First-principles data

Within GW (G0W0@HSE06), O4SeSr in I41/amd is found to have a calculated minimum direct band gap of 7.610 eV.

BaInAlGe2 in P3m1 was studied in r2SCAN, where its frequency of the lowest Γ-point optical mode (negative values denote imaginary frequencies) equals 53.20 cm-1.

Mg3PtGa3Ge2 in P-62m was studied in r2SCAN, where its heat of formation equals -0.4 eV atom⁻¹.

Ca3F2Sn in Cmcm (+0.8% equibiaxial strain in (001)) was studied in PBEsol (remark: doubtful), where its static relative permittivity equals 25.

Within HSE06, Cd5S4Se in Cm ([010] axis strained uniaxially by +1.5%) is found to have a calculated band gap E_g of 1.9 eV.

T′-CuLa2O4 was studied in r2SCAN+D4, where its calculated band gap E_g equals 0.0 eV.

antifluorite Na2Se in Fm-3m was studied in PBEsol, where its K_0 equals 26 GPa.

Hg3La2Sr in P4/mmm (strained +1.5% in shear between [100] and [001]) was studied in PBEsol, where its frequency of the lowest Γ-point optical mode (negative values denote imaginary frequencies) equals 40.23 cm-1.